First-principles data

Task: estimate the HSE06 on r2SCAN geometries result for a Ga atom (bonded to 4 O; 3.54 Å from the defect) at interstitial H (charge -1; as H on metal; nearest metals Zn at 1.6 Å, Zn at 2.2 Å, Zn at 2.4 Å, Zn at 2.8 Å and Ga at 2.8 Å) in amorphous Ga-Zn oxide (Ga:Zn = 1:1) (remark: such values missed their lab check; a learned potential made the glass; usually not the lowest form at this charge; includes a lasting rearrangement of the glass).
Answer: gallium-71 quadrupolar coupling C_Q 26.3 MHz

Q: What does r²SCAN give for a Ga atom (bonded to 4 O; 3.06 Å from the defect) at interstitial H (charge -1; as H on metal; nearest metals Ga at 1.5 Å, Ga at 2.4 Å, Ga at 2.6 Å, Ga at 3.0 Å and Ga at 3.1 Å) in amorphous Ga-Zn oxide (Ga:Zn = 5:1) (remark: such values missed their lab check; a learned potential made the glass; usually not the lowest form at this charge)?
A: The gallium-71 quadrupolar coupling C_Q is -18.7 MHz and the EFG asymmetry parameter η is 0.75.